formula, symmetry, method, θD from the mean sound velocity [K]
HgZn₂Te₃, I4̄m2, PBEsol, 187.1